Within BEEF-vdW, a substitutional S impurity at the Se site in GaIn₂Te₂Se (C2, monoclinic) (site fraction 1/5) is found to have an energy of substitution of 0.02 eV.
Within r2SCAN, a substitutional As impurity at the Sn site in SnNiY (P31m, trigonal) (site fraction 1/9) is found to have an energy of substitution of -0.36 eV.
Within PBEsol, a substitutional As impurity at the Hg site (site 1 of 2) in Hg₂Cd₄SSe₅ (R3, rhombohedral) (site fraction 1/4) (remark: doubtful) is found to have an energy of substitution of 1.86 eV.
Within PBEsol, a substitutional Hg impurity at the Al site (site 3 of 3) in Al₆Ru (Cmcm, orthorhombic) (site fraction 1/24) is found to have an energy of substitution of 0.68 eV.
Within PBEsol, Pb substituting for Hf in HfSe (I41md) (1 in 18) is found to have an energy of substitution of 3.73 eV.
A substitutional Bi impurity at the Te site in a sheet of Ga₂S₂Te (site fraction 1/12) was studied in HSE06 (remark: doubtful: it includes the strain energy of another functional's geometry), where its energy of substitution equals 0.09 eV.
Within rVV10, a substitutional Cl impurity at the Se site (site 1 of 9) in ordered HfSe₁.₈Te₀.₂ (P3m1, trigonal) (site fraction 1/27) is found to have an energy of substitution of -0.60 eV.
Within HSE06, Ge substituting for As in BaTaRuAs2 (I-4m2) (1 in 10) is found to have an energy of substitution of 0.84 eV.
Within PBEsol, a substitutional Au impurity at the Co site in AlCoMo₃Nb₃ (R3, rhombohedral) (site fraction 1/4) is found to have an energy of substitution of -0.24 eV.
Within WC, Ba substituting for K (8-fold site) in K2P3 (Fddd) (1 in 16) (remark: doubtful: it includes the strain energy of another functional's geometry) is found to have an energy of substitution of -0.67 eV.
Within r2SCAN+rVV10, a substitutional Sb impurity at the Se site in In₂AgMnSe₄ (I4̄2m, tetragonal) (site fraction 1/16) (remark: doubtful: it includes the strain energy of another functional's geometry) is found to have an energy of substitution of 0.61 eV.
Within SCAN+rVV10, a substitutional Ge impurity at the Al site (site 2 of 2) in Al₂GaInP₄ (I4̄, tetragonal) (site fraction 1/10) (remark: doubtful: it includes the strain energy of another functional's geometry) is found to have an energy of substitution of 2.46 eV.
Within r2SCAN+SOC, Ru substituting for Ir in Hf2ZrIrN (Cmcm) (1 in 6) is found to have an energy of substitution of 0.97 eV.
Within vdW-DF, a substitutional Cd impurity at the Al site in VAlO₄ (F4̄3m, cubic) (site fraction 1/8) (remark: doubtful: it includes the strain energy of another functional's geometry) is found to have an energy of substitution of 6.34 eV.
Zn substituting for Al in MoRu3Al2 (P4/mmm) (1 in 8) was studied in MACE-MPA-0 (machine-learned potential), where its energy of substitution equals 1.56 eV.
A substitutional Rb impurity at the Cs site (18-fold site) in Bi₂PdCs₂ (C2/c, monoclinic) (site fraction 1/12) was studied in r2SCAN, where its energy of substitution equals 0.19 eV.
Ir substituting for Pt (next to 8 Pt and 4 Zn) in Pt5Pd2Zn (I4/mmm) (1 in 25) was studied in optPBE-vdW, where its energy of substitution equals 0.39 eV.
Within r2SCAN, a substitutional Ca impurity at the Ba site (next to 6 Au and 12 Pt) in Au₅Pt₅Ba₂ (Pmmm, orthorhombic) (site fraction 1/4) is found to have an energy of substitution of 0.25 eV.
A substitutional Ag impurity at the Pt site (next to 8 Al, 1 Cu, 4 Ni and 1 Pt) in Al₆CuNi₃Pt₂ (Cm, monoclinic) (site fraction 1/6) was studied in SevenNet-0 (machine-learned potential), where its energy of substitution equals 2.05 eV.
Within PET-MAD-S 1.6 (machine-learned potential), a substitutional Ti impurity at the Ta site in Nb₃Ta₂HfN₆ (P6̄m2, hexagonal) (site fraction 1/8) is found to have an energy of substitution of -1.40 eV.
Within PET-OMat-S (machine-learned potential), a substitutional Hf impurity at the Ca site in ordered Ba₀.₅Sr₀.₂₅Ca₀.₂₅ (Cm, monoclinic) (site fraction 1/9) is found to have an energy of substitution of 2.58 eV.
Within r2SCAN, Zn substituting for Ag in Ba5Ag2Sn (Fmmm) (1 in 8) is found to have an energy of substitution of 0.19 eV.
A substitutional Te impurity at the S site (7-fold site) in PtNa₂S₂ (Cmc2₁, orthorhombic) (site fraction 1/12) was studied in PBEsol, where its energy of substitution equals 0.89 eV.
Within MACE-MPA-0 (machine-learned potential), a substitutional Fe impurity at the Mn site (site 1 of 2) in Mn₃Cs₂Se₄ (Ibam, orthorhombic) (site fraction 1/12) (remark: not the ground state) is found to have an energy of substitution of 0.85 eV.
A substitutional Ir impurity at the Sn site in 1T-SnSe₂ (site fraction 1/9) was studied in r2SCAN-L (remark: doubtful: it includes the strain energy of another functional's geometry), where its energy of substitution equals 0.20 eV.
Pb substituting for Al in Fe6GaAl (P4/mmm) (1 in 4) was studied in LDA (remark: doubtful: it includes the strain energy of another functional's geometry), where its energy of substitution equals 2.61 eV.
A substitutional Bi impurity at the Ag site (site 2 of 2) in Ag₃PSe₄ (Pmn2₁, orthorhombic) (site fraction 1/12) was studied in LDA (remark: doubtful: it includes the strain energy of another functional's geometry), where its energy of substitution equals 0.57 eV.
V substituting for Sc in Sc2TiSnN (P4/mmm) (1 in 12) was studied in r2SCAN (remark: doubtful), where its energy of substitution equals 0.67 eV.
Within HSE06, a substitutional Pt impurity at the Pd site in Ag₂PdCa₃ (P4/mmm, tetragonal) (site fraction 1/4) is found to have an energy of substitution of -0.40 eV.
Within HSE06, a substitutional Pb impurity at the Al site in BiAlS₂ (C2/m, monoclinic) (site fraction 1/8) (remark: doubtful) is found to have an energy of substitution of 3.75 eV.
A substitutional Y impurity at the In site (4-fold site) in InTe (I4/mcm, tetragonal) (site fraction 1/16) was studied in r2SCAN, where its energy of substitution equals -2.29 eV.
A substitutional Si impurity at the Ga site (4-fold site) in VGa₄O₈ (C2/m, monoclinic) (site fraction 1/8) was studied in HSE06 (remark: doubtful: it includes the strain energy of another functional's geometry), where its energy of substitution equals -2.21 eV.